First-principles data

Formula & Symmetry & Case & Functional & Remark & Result \\
\hline
ferroelectric orthorhombic HfO2 & - & La atom occupying a Hf lattice site, charge +1, spin 1, about C1 symmetry, nucleus: O with 3 Hf at 2.13 to 2.24 Å and 1 O at 2.29 Å, with the most spin & r2SCAN on HSE06 geometries & a lower, rearranged state exists; the defect's images may have set the spin's place; the electron may be partly the host's own & oxygen-17 quadrupole coupling constant (QCC) -7.71 MHz; local spin population from Voronoi analysis 0.521 electrons \\
hydroxylated wurtzite ZnO(0001), with 5.6 bridging OH per nm² & - & ordered monolayer of the aminosilane C16H37NSi (O-H* + R-SiMe2(NMe2) → O-SiMe2R* + HNMe2, R = dodecyl), 2.77 molecules per nm², 1 per cell & rev-vdW-DF2 & this kind of calculation missed its lab check; the polar slab has an unscreened field & z_max(molecules) − z_max(uncoated surface), excluding H atoms 10.9 Å \\
amorphous indium gallium zinc oxide with an atomic ratio of In:Ga:Zn = 2:1:3 & - & O atom (bonded to 4 Zn; 3.40 Å from the defect) at an O vacancy holding one H (charge -1; as H on metal; the missing O was bonded to 2 In and 2 Zn; nearest metals In at 2.2 Å, In at 2.3 Å, Zn at 2.4 Å, Ga at 2.9 Å and Zn at 3.0 Å) & LAK on r2SCAN geometries & such values missed their lab check; a learned potential made the glass; it may ionize in a larger cell; metals trap two of the electrons, and in HSE06 such forms are almost never as stable as charge +1 & ¹⁷O quadrupole coupling constant (C_Q) 2.52 MHz \\
GaAs & F-43m & As on Ga's site at the As core of the Lomer edge dislocation, Burgers vector 1/2⟨110⟩, line along ⟨110⟩, glide plane (001), core structure: 5/7 ring, one defect per 16.0 Å of line & r²SCAN & the crystal between the cell's cores is strongly sheared & nearest-neighbour distance of As in the bulk, charge state +1 2.55 Å; Löwdin atomic charge on As in the bulk (q = +1) 0.22 e; Hirshfeld magnetic moment of As in the bulk in charge state +1 0.07 μB \\